Computed values

Q: What does r²SCAN-D4/SMD//B3LYP-D4 with 12 explicit outer waters give for the aqueous equilibrium [Zn(H2O)6]²⁺ + C6H6NO6³⁻ ⇌ [Zn(C6H6NO6)(H2O)2]⁻ + 4 H2O (ligand, in any protonation state: nitrilotriacetate) (remark: the same calculation in ωB97M-V/SMD missed its lab check; the method's mean absolute error on like measurements is 2.9 log units)?
A: The log10 K$_{assoc}$ at T = 25 °C is 17.4.

Q: What does HSE06 on r²SCAN+rVV10 geometries give for Mg-Ti co-doped h-BN-like Al$_{0.67}$Sc$_{0.33}$N (4.17% Mg, 4.17% Ti of cation sites), constrained to be planar (unstressed, disorder represented by a single Al$_{28}$Sc$_{16}$Ti$_{2}$Mg$_{2}$N$_{48}$ quasirandom cell) (remark: this method missed its lab check)?
A: The calculated energy band gap (counting any defect levels) is 2.24 eV.

Q: What does a mean-field microkinetic model on r²SCAN+rVV10//rev-vdW-DF2 (worse than guessing on published processes) give for the Cu(acac)2/purge/CH$_{3}$CH$_{2}$I/purge/H$_{2}$/purge recipe for thermal ALD of Cu on Cu(111) (doses: 10 Pa for 2 s then 100 Pa for 10 s then 100 Pa for 10 s, with 5 s purges, acac: acetylacetonate) (remark: this model missed its lab check; the precursor already loosens a ligand as it lands; the model has no sink for the precursor's carbon, so any that stays limits growth; self-limited growth)?
A: The net growth per cycle (GPC) of Cu at 100 °C is 0.39 atoms/nm², the net growth per cycle (GPC) of Cu at 200 °C is 0.19 atoms/nm², the net growth per cycle (GPC) of Cu at 300 °C is 2.6 atoms/nm² and the net growth per cycle (GPC) of Cu at 400 °C is 3.2 atoms/nm².

Task: estimate the r²SCAN+rVV10 result for the band of the C-C stretch of CH3 bonded to C (mixed with the rock of CH3 bonded to C; the 2nd highest in wavenumber of 4 such; one mode per cell) at the reacting site before the step O-SiH2(NHtBu)* + H2O → O-SiH2(OH)* + tBuNH2 (earlier: SiH2(NHtBu)2 binds at O-H and loses NHtBu as tBuNH2) on amorphous InGaZnO$_{4}$ surface carrying 6.9 × 10¹⁴ OH/cm² (1.2 nm² surface cell) (remark: one small patch, and a learned potential made the glass).
Answer: average length of the stretching bonds 1.532 Å, longitudinal interatomic force constant (Cartesian IFC) of the bond 16.3 eV/Å² and assigned motion's contribution to the vibrational band 47 %

Q: What does r²SCAN+rVV10 give for the etch step *Zr + *NH2 + HCl(g) → *Zr-Cl + NH3(g) (HCl turning NH2 into NH3; once the site has reacted with 2 HCl) on pristine ZrN(100) surface (1.36 nm² supercell)?
A: The ZPE correction to E$_{ads}$ before reaction is -0.01 eV and the ΔE$_{ZPE}$ for the reaction, from isolated reactants to isolated products is 0.05 eV.

Task: estimate the TASK on r²SCAN geometries result for hexagonal wurtzite CdSe (P6₃mc) containing 4.9×10²⁰ Cl per cm³ on Se sites, 2.78% of them (neutral dopants in a periodic supercell, lattice constants fixed at the undoped r2SCAN+rVV10 values, without SOC) (remark: not checked against measurements).
Answer: number of conduction-band electrons per donor 1

Q: What does HSE06 + one-dimensional multiphonon theory give for the Ta$_{i}$ defect in wurtzite GaN (P6$_{3}$mc) (spin-polarized, total moment 0 μB at charge state +5 and 1 μB at charge state +4) (remark: the same atoms are lower as another defect; an unsure charge correction; other routes probably dominate; the repulsion is overstated; such values missed their lab check badly, and real capture can be far faster)?
A: The σ$_{p}$ (direct multiphonon, 300 K, q = +4) is 7.4e-24 cm², the σ$_{p}$ (direct multiphonon, 450 K, q = +4) is 6.9e-23 cm², the hole capture coefficient C$_{p}$ at 300 K by direct multiphonon capture, initial charge state +4 is 7.4e-17 cm³/s and the activation energy of the hole capture cross section near 300 K for charge state +4 is 0.16 eV.

Q: What does r²SCAN+rVV10 give for the etch step CH2F2(g) → CH2F (on 1 O and 1 Zn) + F (on 1 Zn), with the surface's Zn-O formed, and Zn-O parted (CH2F2 breaking its C-F bond) on adsorbate-free wurtzite-type ZnO(10-10) (cell area 1.34 nm²) (remark: not checked against measurements)?
A: The activation energy from the adsorbed state is 1.49 eV, the E(TS) − E(separated reactants) is 0.77 eV and the reverse barrier is 2.40 eV.

Task: estimate the r²SCAN ΔSCF on r²SCAN+rVV10 geometries result for a surface N atom (bonded to 5 Ti, and to Al of the adsorbate; 0.1 Å below the adsorbate-free surface's top heavy atom) beside the adsorbed product of the step AlMe2* → AlMe* + Me* (earlier: AlMe3 monomer dissociates at its bond to Me) on pristine TiN(100) (θ = 0.86 nm⁻²) (remark: its lab check passed, but had no case like this; the program warned about the relaxation's electronic state; the product may have lower forms).
Answer: E$_{B}$(N 1s) (E$_{F}$ = 0, calibrated to one experimental line) 397.12 eV, N 1s relative binding energy (substrate line set to zero) -0.10 eV, N 1s CLS in the initial-state approximation, relative to the substrate peak -0.12 eV and N 1s core-level shift from the substrate line (final-state part only) 0.02 eV

Task: estimate the r²SCAN+rVV10 result for the reaction Al-N + NH3 → Al-NH2 + H-N of one molecule with one Al-N bond in a-Al$_{3}$O$_{3}$N (at one 2.04 Å bond picked for a low transition state, with the attacked Al bonded to 1 O and 3 N, and the leaving N to 4 Al at angles of 107°, 110° and 112° to the bond, in the product) (remark: a learned potential made the glass; other bonds change too).
Answer: QTAIM charge of the attacked Al center 2.43 e, net atomic charge of the leaving N from Bader analysis -2.00 e, net atomic charge of the molecule's N from Bader analysis -1.72 e and partial charge (Bader) on the transferred H 0.38 e

Task: estimate the r²SCAN+rVV10 result for a shorted metal-ferroelectric-metal structure of Pca2_1 Hf$_{0.5}$Zr$_{0.5}$O$_{2}$(001) with Ta-terminated TaN(111) as top and bottom electrodes (ordered-alloy film of 8 cation layers, rocksalt TaN strained to the film lattice, monodomain with sharp interfaces, P relative to cubic fluorite, 1/2 H added per outermost cation at the top interface, P directed away from the top electrode) (remark: not checked against measurements).
Answer: through-thickness electric field in the film (positive along P, negative against it) 5.3 MV/cm

Task: estimate the rev-vdW-DF2 result for the dissociation of adsorbed SiH$_{3}$N(CH$_{3}$)$_{2}$ into adsorbed N(CH$_{3}$)$_{2}$ and SiH$_{3}$ on the Ni/Si-terminated NiSi(111) surface bearing 1.9 acetylacetonate (acac) per nm² (1.54 nm² cell, acac: acetylacetonate) (remark: this method missed its lab check on clean surfaces' barriers; an adsorbed state may be short-lived; no saddle, and the path may rise further).
Answer: peak energy of the proposed reaction pathway with respect to the adsorbed reactant 0.56 eV

Task: estimate the ωB97X-D3(BJ) result for an intermediate of the gas-phase ligand exchange MoOCl3 + Al(N(CH3)2)3 → MoO(N(CH3)2)Cl2 + Al(N(CH3)2)2Cl (doublet, both the original and the newly formed bonds present).
Answer: distance between the Al and Cl atoms that become bonded in the reaction 2.28 Å and Al–Cl Mayer BO (bond made in the reaction) 0.61

Q: What does r²SCAN give for the Sc$_{Al}$–C$_{N}$ complex in 2H-AlN (ground-state configuration in each charge state) (remark: the pair may not be bound; not checked against measurements)?
A: The relaxation volume at charge -1, Fermi level at the top of the valence band is 10.8 Å^3, the relaxation volume in charge state -1 with the Fermi level at the conduction band minimum is 4.1 Å^3, the strain derivative of the defect formation energy, dE_f/dε, for biaxial tension in the (001) plane, q = -1, E$_{F}$ at the VBM is -411 meV/% and the dE^f/dε under [100] uniaxial tension, charge state -1, E$_{F}$ = E$_{V}$ is -147 meV/%.

Task: estimate the HSE06 ΔSCF on r²SCAN+rVV10 geometries result for a surface Si atom (bonded to 3 N, and to Ru of the adsorbate; 0.5 Å above the adsorbate-free surface's top heavy atom) beside intact adsorbed RuCp2 on bare β-Si3N4(10-10) (coverage 0.76 per nm²) (remark: its lab check passed, but had no case like this).
Answer: Si 2p3/2 core-level binding energy (CLBE, from the surface's pre-adsorption vacuum level, aligned to one measured peak) 107.55 eV and Si 2p3/2 relative binding energy (substrate line set to zero) 0.12 eV

Task: estimate the r²SCAN molecular dynamics result for one impact of a neutral 50 eV Ar atom on initially bare Si(100), with buckled dimers (p(2×2)), after adding 13.5 F per nm² (incident at 30° from the normal, on a line that passes 1.53 Å from F 1.0 Å above the top and 1.74 Å from F 0.9 Å above the top, slab at 0 K, depths below the host's highest atom, negative above it) (remark: one trajectory, not a mean).
Answer: substrate kinetic energy E$_{k}$ at 453.1 fs 10.00 eV, substrate kinetic energy E$_{k}$ at 493.2 fs 9.34 eV and substrate kinetic energy E$_{k}$ at 698.8 fs 6.74 eV